Simulation summary

a mean-field microkinetic model on rev-vdW-DF2 (worse than guessing on published processes) predicts that the Co(tmeda)Cl2/SiH4/H2 thermal ALD process for CoSi2 on Co/Si-terminated CoSi2(110) (doses: 10 Pa for 2 s then 100 Pa for 10 s then 100 Pa for 10 s, with 5 s purges, tmeda: tetramethylethylenediamine) (remark: this model missed its lab check; growth from the precursor alone may be false; the model has no sink for the precursor's carbon, so any that stays limits growth; some by-products' volatility is assumed; saturation is unsure, as dense layers rebuild the surface; self-limited growth; the amount may depend on the film's assumed reach) has a net Co growth per cycle (300 °C) of 19 atoms/nm², a net Si growth per cycle (300 °C) of 37 atoms/nm², a net Co growth per cycle (400 °C) of 22 atoms/nm² and a net Si growth per cycle (400 °C) of 45 atoms/nm². a mean-field microkinetic model on optB88-vdW//rev-vdW-DF2 (worse than guessing on published processes) predicts that the thermal Co ALD recipe on Co(0001) with CoCl2 dosed first and AlH3(N(CH3)3) second (doses: 10 Pa for 2 s then 100 Pa for 10 s, with 5 s purges) (remark: this model missed its lab check; growth may be false or begin too cold, as the functionals may put it too far downhill; some by-products' volatility is assumed; saturation is unsure, as dense layers rebuild the surface; the cycles deposit an excess of the co-reactant's metal, off the film's composition, with solid C favoured; the co-reactant alone keeps depositing its own metal; not yet steady; the outcome rests on a by-product's vapour pressure, which is very unsure) has a net Co growth per cycle (200 °C) of 2.4 atoms/nm².